Calculated properties

r²SCAN run on In2NaK5NHS5 in #1 finished: crystal density = 2.57 g/cm^3, formation energy ΔE_cp relative to the most competing phases = 55 meV per atom, E_coh = 3.17 eV per atom